Calculated properties

HSE12 run on Mg2ZrLi in P4/mmm, on the lattice of Mg2ZrCu finished: density of electronic states g(E) within roughly 0.2 eV on either side of the Fermi level = 0.580 states/eV per atom, Fermi-surface average of vF = 5.497 10⁵ m/s
rSCAN run on HfWB2 in Amm2 finished: density of electronic states g(E) within roughly 0.2 eV on either side of the Fermi level = 0.156 states/eV per atom, Fermi-surface average of vF = 5.178 10⁵ m/s
r2SCAN-L run on Fe7Al2 in P-3m1, +3.6% biaxial strain in the (0001) plane, other dimensions held finished: density of electronic states g(E) within roughly 0.2 eV on either side of the Fermi level = 0.605 states/eV per atom, spin polarisation near the Fermi level = -28.49 %, maximum spin magnetic moment on a single atom = 2.495 Bohr magnetons, energy relative to the unstrained structure = 32.16 meV/atom, average in-plane normal stress (+ tensile, − compressive) = 12.79 GPa
WC run on Ti6GaO in R-3 finished: density of electronic states g(E) within roughly 0.2 eV on either side of the Fermi level = 0.928 states/eV per atom
r²SCAN run on Ga2BiAs in R3m finished: density of electronic states g(E) within roughly 0.2 eV on either side of the Fermi level = 0.070 states/eV per atom
LDA run on Mn3ZnS2Te2 in R3m (remark: not the ground state) finished: density of electronic states g(E) within roughly 0.2 eV on either side of the Fermi level = 0.365 states/eV per atom, spin polarisation near the Fermi level = -82.80 %, maximum spin magnetic moment on a single atom = 4.820 Bohr magnetons
r²SCAN run on RhNi in P4/mmm finished: density of electronic states g(E) within roughly 0.2 eV on either side of the Fermi level = 1.467 states/eV per atom, Fermi-surface average of vF = 3.454 10⁵ m/s, free-carrier plasma energy averaged over all directions = 7.468 eV, ħω_p,ab = 7.575 eV, c-axis unscreened plasma energy = 7.249 eV, (ρλ)_avg over directions = 4.227 10⁻¹⁶ Ω m²
GGA-PBEsol run on TaNb3Ti2C3 in P3m1 finished: density of electronic states g(E) within roughly 0.2 eV on either side of the Fermi level = 0.814 states/eV per atom